Calculated properties

[rev-vdW-DF2] HfH(cyclo[CCHCHCHCH])(NH)Cl adsorbed on Hf/N-terminated HfN(100): shortest Hf-N distance (adsorbate Hf, surface N) = 2.11 Å, nearest-neighbor distance from adsorbate Hf to surface Hf = 3.07 Å, shortest C-Hf distance (adsorbate C, surface Hf) = 2.38 Å, shortest Cl-Hf distance (adsorbate Cl, surface Hf) = 2.63 Å, shortest H-Hf distance (adsorbate H, surface Hf) = 2.01 Å, shortest N-Hf distance (adsorbate N, surface Hf) = 2.11 Å